Calculated properties

When NbN (space group Fm-3m) is calculated with PBE, the density of states N(E) averaged over approximately E_F ± 0.2 eV is 0.435 states/eV per atom and the mean Fermi velocity ⟨v_F⟩ is 8.937 10⁵ m/s.

When orthorhombic TiWO4 (space group Cmmm) (+1% uniaxial strain parallel to [001]) is calculated with PBE, the density of states N(E) averaged over approximately E_F ± 0.2 eV is 0.640 states/eV per atom and the stress along the uniaxial loading direction (positive for tension) is 2.471 GPa.

When Ge2Sn (space group P-3m1) is calculated with LDA, the density of states N(E) averaged over approximately E_F ± 0.2 eV is 0.153 states/eV per atom.

When hexagonal silicon carbide (SiC) (space group P6_3/mmc) is calculated with WC, the density of states N(E) averaged over approximately E_F ± 0.2 eV is 0.117 states/eV per atom.

When hexagonal In3Ni4Au (space group P-6m2) is calculated with PBEsol, the density of states N(E) averaged over approximately E_F ± 0.2 eV is 1.067 states/eV per atom, the spin polarisation near the Fermi level is -55.06 % and the max. atomic spin moment m_s is 0.575 μB.

When orthorhombic CoRhRuTa (space group Pmmm) (+3% uniaxial strain parallel to [010]) is calculated with PBE, the density of states N(E) averaged over approximately E_F ± 0.2 eV is 0.916 states/eV per atom, the mean Fermi velocity ⟨v_F⟩ is 3.741 10⁵ m/s, the strain energy per atom is 9.026 meV atom⁻¹ and the stress along the uniaxial loading direction (positive for tension) is 6.889 GPa.

We ran LDA on a two-dimensional crystal of AsVSe4 (constrained to the AsNbSe4 lattice) and found that its density of states N(E) averaged over approximately E_F ± 0.2 eV is 0.387 states/eV per atom.

We ran r2SCAN on Nb3RuN4 (space group P3m1) (-0.75% biaxial strain in the (0001) plane) and found that its density of states N(E) averaged over approximately E_F ± 0.2 eV is 0.383 states/eV per atom.

When rhombohedral Zr3CrN4 (space group R-3m) is calculated with PBE (remark: doubtful), the density of states N(E) averaged over approximately E_F ± 0.2 eV is 0.295 states/eV per atom.

We ran PBEsol on tetragonal ZrNbO4 (space group P-4m2) ((110) in-plane biaxial strain of -1.5%) and found that its density of states N(E) averaged over approximately E_F ± 0.2 eV is 0.631 states/eV per atom.

When monoclinic GeSiCSn (space group Cm) is calculated with PBEsol, the density of states N(E) averaged over approximately E_F ± 0.2 eV is 0.312 states/eV per atom.

When tetragonal CoMo (space group P4/mmm) is calculated with LDA (remark: doubtful), the density of states N(E) averaged over approximately E_F ± 0.2 eV is 0.626 states/eV per atom.

When Mg2PdZn (space group P4/mmm) (+1% uniaxial strain along [001]) is calculated with revPBE, the density of states N(E) averaged over approximately E_F ± 0.2 eV is 0.316 states/eV per atom, the strain energy per atom is 0.359 meV atom⁻¹ and the stress along the uniaxial loading direction (positive for tension) is 0.611 GPa.

We ran TPSS on tetragonal MoReO6 (space group P4mm) and found that its density of states N(E) averaged over approximately E_F ± 0.2 eV is 0.166 states/eV per atom.

We ran PBE on hexagonal InAuGd (space group P-62m) (remark: doubtful) and found that its density of states N(E) averaged over approximately E_F ± 0.2 eV is 0.505 states/eV per atom and its spin polarisation near the Fermi level is -25.20 %.

We ran r2SCAN on cubic SrRuO3 (space group Pm-3m) and found that its density of states N(E) averaged over approximately E_F ± 0.2 eV is 0.235 states/eV per atom, its spin polarisation near the Fermi level is -59.94 % and its max. atomic spin moment m_s is 1.618 μB. In the lab, SrRuO3 (perovskite, Pnma) shows an ordered moment of 1.4 μB (for Ru, neutron diffraction).

We ran PBE on monoclinic CoFeB2 (space group P2_1/m) (uniaxially strained by +1.5% along [010], zero transverse strain) and found that its density of states N(E) averaged over approximately E_F ± 0.2 eV is 0.658 states/eV per atom, its spin polarisation near the Fermi level is -67.85 %, its max. atomic spin moment m_s is 1.108 μB, its strain energy per atom is 2.414 meV atom⁻¹ and its stress along the uniaxial loading direction (positive for tension) is 6.549 GPa.

We ran WC on orthorhombic ordered Ga0.25In0.75N (space group Pmm2) (remark: doubtful) and found that its density of states N(E) averaged over approximately E_F ± 0.2 eV is 0.011 states/eV per atom.

We ran PBE on tetragonal Al2CoIr (space group P4/mmm) (+2.4% uniaxial strain parallel to [100]) and found that its density of states N(E) averaged over approximately E_F ± 0.2 eV is 0.290 states/eV per atom, its mean Fermi velocity ⟨v_F⟩ is 4.304 10⁵ m/s, its spin polarisation near the Fermi level is 19.75 % and its max. atomic spin moment m_s is 0.313 μB.

When trigonal MoCrN2 (space group P-3m1) is calculated with LDA (remark: doubtful), the density of states N(E) averaged over approximately E_F ± 0.2 eV is 0.681 states/eV per atom and the mean Fermi velocity ⟨v_F⟩ is 4.364 10⁵ m/s.

We ran PBEsol on cubic nickel disilicide (NiSi2) (space group Fm-3m) (+3% uniaxial strain parallel to [001]) and found that its density of states N(E) averaged over approximately E_F ± 0.2 eV is 0.297 states/eV per atom, its mean Fermi velocity ⟨v_F⟩ is 6.624 10⁵ m/s, its strain energy per atom is 2.951 meV atom⁻¹ and its stress along the uniaxial loading direction (positive for tension) is 2.744 GPa.

We ran BLYP on hexagonal Cr6BSnSi (space group P-6) and found that its density of states N(E) averaged over approximately E_F ± 0.2 eV is 1.001 states/eV per atom.

When rhombohedral PtRu2 (space group R32) is calculated with optB86b-vdW, the density of states N(E) averaged over approximately E_F ± 0.2 eV is 1.073 states/eV per atom.

We ran LDA on tetragonal LiCu2Ni (space group P4/mmm) (constrained to the NiCu2Zn lattice) and found that its density of states N(E) averaged over approximately E_F ± 0.2 eV is 0.444 states/eV per atom, its mean Fermi velocity ⟨v_F⟩ is 5.190 10⁵ m/s and its max. atomic spin moment m_s is 0.000 μB.

When tetragonal Ru2Ta3 (space group P4/mmm) (at 3 GPa) is calculated with rSCAN, the density of states N(E) averaged over approximately E_F ± 0.2 eV is 0.931 states/eV per atom.

When a two-dimensional crystal of WAsBr (in-plane ε_xx = ε_yy = +1%) is calculated with PW91 (remark: doubtful), the density of states N(E) averaged over approximately E_F ± 0.2 eV is 0.243 states/eV per atom.

We ran PBEsol on rhombohedral ordered Hf0.6Zr0.4N (space group R-3m) (+3% uniaxial strain parallel to [010]) and found that its density of states N(E) averaged over approximately E_F ± 0.2 eV is 0.317 states/eV per atom.

We ran LDA on trigonal ReMoS2Te2 (space group P3m1) and found that its density of states N(E) averaged over approximately E_F ± 0.2 eV is 0.433 states/eV per atom.

We ran r2SCAN on Cd3Al2Si3C2 (space group P-6m2) (at 3 GPa) and found that its density of states N(E) averaged over approximately E_F ± 0.2 eV is 0.395 states/eV per atom.

We ran r2SCAN on trigonal CoFe2Mn (space group P3m1) and found that its density of states N(E) averaged over approximately E_F ± 0.2 eV is 1.259 states/eV per atom and its mean Fermi velocity ⟨v_F⟩ is 2.861 10⁵ m/s.

We ran PBE+D3(BJ) on rhombohedral Ga2B3N4As (space group R3m) (+2.4% (0001) biaxial strain, out-of-plane dimension fixed) and found that its density of states N(E) averaged over approximately E_F ± 0.2 eV is 0.127 states/eV per atom, its strain energy per atom is 16.21 meV atom⁻¹ and its mean in-plane normal stress in the tension-positive convention is 10.76 GPa.

We ran AM05+SOC on hcp Ir (space group P63/mmc) (+1% biaxial strain in the (0001) plane) and found that its density of states N(E) averaged over approximately E_F ± 0.2 eV is 1.229 states/eV per atom.